Computed values

Mn1 Sb4 Se7 in No. 8 | r²SCAN+rVV10 | bandgap pressure coefficient αP: -35.2 meV/GPa | calculated band-gap deformation potential dE_g/d ln V: 0.98 eV | calculated derivative of the smallest direct gap with respect to ln V: 0.98 eV | normalized volume derivative of the magnetic moment, (V/M)(dM/dV): 0.03 | bulk modulus B: 27.9 GPa
C₈H₇NO₆ in No. 11 | r²SCAN+rVV10 | bandgap pressure coefficient αP: 39.7 meV/GPa | calculated band-gap deformation potential dE_g/d ln V: -0.75 eV | calculated derivative of the smallest direct gap with respect to ln V: -0.90 eV | bulk modulus B: 19.0 GPa
Cr1 Ga1 O6 V1 in No. 102 | r²SCAN+U | bandgap pressure coefficient αP: 2.2 meV/GPa | calculated band-gap deformation potential dE_g/d ln V: -0.53 eV | calculated derivative of the smallest direct gap with respect to ln V: -0.81 eV | normalized volume derivative of the magnetic moment, (V/M)(dM/dV): 1.13 | bulk modulus B: 234 GPa
Co1 Na3 O2 in No. 136 | r²SCAN | bandgap pressure coefficient αP: 12.7 meV/GPa | calculated band-gap deformation potential dE_g/d ln V: -0.55 eV | calculated derivative of the smallest direct gap with respect to ln V: -0.55 eV | normalized volume derivative of the magnetic moment, (V/M)(dM/dV): 0.05 | bulk modulus B: 43.6 GPa